Computed values

DFT-PBEsol predicts that Ti on the Sc site at the Σ11 (113)[1-10] symmetric tilt GB in L1_2 Al3Sc (0.9 solute atoms per nm²) (remark: not checked against measurements) has a most-stable-site segregation energy, bulk Al3Sc same-site reference, negative when bound of -0.18 eV.